According to DFT-PBE, ordered ZrGe₀.₅Si₀.₅O₄ (space group #65) has a density of 5.180 g/cm3, an average nearest-neighbor distance ⟨d_NN⟩ of 1.892 Å, a length of lattice vector a of 6.507 Å, a b of 6.670 Å, a cell length c of 6.074 Å and an average Ge-site bond length (6 nearest neighbors) of 1.965 Å.
At the DFT-PBE level, CoPdCu (space group #156) shows a density of 9.774 g/cm3, an average nearest-neighbor distance ⟨d_NN⟩ of 2.564 Å, a length of lattice vector a of 2.656 Å, a cell length c of 6.364 Å and an average Cu-site bond length (12 nearest neighbors) of 2.634 Å.
At the DFT (LDA) level, NbMoTiVO8 (space group Cm) shows a density of 4.853 g/cm3, an average nearest-neighbor distance ⟨d_NN⟩ of 1.867 Å, a length of lattice vector a of 12.24 Å, a b of 3.850 Å, a cell length c of 6.388 Å and a β (conventional cell) of 109.2 deg.
At the rev-vdW-DF2 level, Ge₂InSbTe₅ (space group #164) (P-3m1 order with 33% unlike pairs) shows a density of 6.308 g/cm3, an average nearest-neighbor distance ⟨d_NN⟩ of 2.932 Å, a length of lattice vector a of 4.239 Å and a cell length c of 34.50 Å. In the lab, Ge2InSbTe5 (trigonal, P-3m1) shows a density of 6.4356 g/cm³ (X-ray density from lattice parameters).